Calculated properties

Q: What does LAK on r2SCAN geometries give for a Ga atom (bonded to 4 O; 2.90 Å from the defect) at interstitial H (charge +1; as a hydroxyl; nearest metals Ga at 2.4 Å, In at 2.7 Å, Ga at 2.8 Å, Zn at 2.9 Å and Ga at 2.9 Å) in reduced-density amorphous InGaZnO4 (ρ = 5.53 g cm⁻³) (remark: such values missed their lab check; a learned potential made the glass)?
A: The quadrupole interaction constant C_Q of the ⁷¹Ga nucleus is 23.8 MHz.